Calculations on a substitutional Ir impurity at the S site in GaS (R-3m) (on 1 of 14 sublattice sites) with rVV10 yield a substitution energy of 3.64 eV.